compound & symmetry & system & method & remark & binding energy of interstitial Ar to the vacancy (positive if they attract, without zero-point energy) [eV] & binding energy of interstitial Ar to the vacancy (positive if they attract, with zero-point energy from r2SCAN) [eV] \\
\hline
TiSi$_{2}$ & Fddd & one Ar atom captured by the Ti monovacancy, Ar next to 4 Ti and 10 Si, one Si atom moved from its own site to a site of Ti & PBEsol on rescaled r2SCAN geometries & not checked against measurements; the small cell strains the interstitial, raising its energy & 3.34 & 3.34 \\
Ru$_{2}$Al$_{3}$ & I4/mmm & one Ar atom captured by the Al monovacancy, the lowest of the inequivalent Al sites, Ar next to 5 Ru and 9 Al & r2SCAN+rVV10 on rescaled r2SCAN geometries & not checked against measurements; the small cell strains the interstitial, raising its energy & 5.54 & 5.56 \\